Calculated properties

Compound, Symmetry, System, Functional, Volume [Å³ per atom]
Ba3Au2Zn2As4, "P-3m1, no. 164", -, PBEsol, 25.4
ScTlSnBr6, "P312, no. 149", +1.5% uniaxial strain along [1-100], PBEsol, 34.9